DFT results

We ran DFT-PBEsol on hexagonal Cu4 Sc3 Si2 (space group P$\bar{6}$2m) and found that its phonon-limited resistivity at 300 K is 22 μΩ cm. We ran DFT-PBEsol on W3N2 (space group R-3c) and found that its phonon-limited resistivity at 300 K is 75 μΩ cm.